Calculated properties

compound & space group & functional & average volume per atom [Å3/atom] \\
\hline
monoclinic Ga₂AgCuBr₈ & C2 & HSE06 & 34.7 \\